{"formula": "Sn₂TiSe₃Te₃", "sg": "No. 156", "xc": "LDA", "density of states within about 0.2 eV of the Fermi level [states/eV per atom]": 0.418}
{"formula": "InGa₂AsSb₂", "sg": "No. 156", "xc": "LDA", "volume [Å³/atom]": 27.9}
{"formula": "In2Ga3Sb5", "sg": "R3m", "case": "-1% biaxial strain in the (0001) plane", "xc": "SevenNet-l3i5 (machine-learned potential)", "energy relative to the unstrained cell [meV/atom]": 1.271, "mean in-plane stress, positive in tension [GPa]": -0.620}
{"formula": "HfTi₃O₈", "sg": "No. 8", "case": "+3.6% (001) biaxial strain, out-of-plane dimension fixed", "xc": "GFN1-xTB (tight binding)", "electron effective mass [m_e]": 2.78}
{"formula": "InBiS2", "sg": "P-6m2", "case": "at 6 GPa", "xc": "r2SCAN+SOC", "volume [Å³/atom]": 24.7}
{"formula": "beta-silicon nitride", "xc": "LDA", "remark": "doubtful: it includes the strain energy of another functional's geometry", "energy relative to the I-43d structure [meV/atom]": -79.24}
{"formula": "CdZnSe2", "sg": "R3m", "xc": "r2SCAN", "bulk modulus [GPa]": 57}
{"formula": "iron(II) telluride", "sg": "No. 63", "case": "lattice fixed to that of VTe", "xc": "WC", "magnetic moment [μB/atom]": 0.00}